Simulation summary

AlN, film, in (110) orientation,, ~9 Å thick, outermost Al replaced by Ga | PBEsol | E_vac − E_CBM 4.23 eV
ScAlIn2O6 (R3) | SevenNet-l3i5+D3(BJ) (machine-learned potential) | bulk modulus B_0 177 GPa
CoIr3Si4 (Pm) | PBEsol | formation energy per atom -0.69 eV/atom
CdCr2S4 (I41/amd, No. 141), bismuth substitutional on cadmium (BiCd), substitution level 1/4 | BLYP (remark: doubtful: the moment doesn't fit the electron count, so bands are partly filled on this k-mesh) | M_tot per cell 23.1 μB | maximum spin magnetic moment on a single atom 2.730 μB